Calculated properties

crystal; case; theory; remark; AbC AbC stacking interlayer binding energy [meV/Å²]; sliding barrier out of AbC AbC stacking [meV per unit cell]; area-normalized sliding barrier from AbC AbC stacking [meV/Å²]; barrier for layer sliding away from the AbC BcA registry [meV per unit cell]; τ_max for interlayer sliding out of AbC AbC stacking [MPa]
a bilayer of HfSSe (S-Hf-Se from the bottom) on ZrS2 sliding from AbC AbC to AbC BcA stacking; sites lettered from the bottom, anions in capitals, strained to a common lattice; r2SCAN+rVV10; not checked against measurements; 16.99; 25.06; 2.135; 4.28; 414